Compound & Space group & System & Theory & Result \\
\hline
trigonal Al$_{2}$C & P$\bar{3}$m1, no. 164 & Sn dopant on an Al site, substitution level 1/18 & r2SCAN+rVV10 & DOS near E$_{F}$ (about ±0.4 eV) 0.129 states/eV per atom \\
wolframite-type ScTaO4 & P2/c & C substituting for O (next to 2 Sc and 1 Ta), 1 in 16 & HISS & theoretical ε(lowest unoccupied) − ε(highest occupied) 3.180 eV; net magnetic moment of the simulation cell (spin only) 2 μ_B; highest spin magnetic moment among all atomic sites 1.116 μ_B \\